Calculated properties

Compound & Space group & Case & Method & Remark & Donor ionisation energy E$_C$ − E$_D$ calculated with HSE06 [eV] & HSE06 defect acceptor level above the VBM [eV] & Deepest defect level from the nearest band edge (HSE06) [eV] \\
\hline
Tm$_2$TiO$_5$ & Pnma & native oxygen interstitial ($\mathrm{O_{i}}$) & the study of a defect in HSE06 (with r²SCAN's lattice and size correction) & 4f levels left out & 5.13 & 2.62 & 2.62 \\